DFT results

| compound | space group | method | bulk elastic modulus [GPa] |
|---|---|---|---|
| Zn3BeS4 | P-43m | GGA-PBEsol | 83 |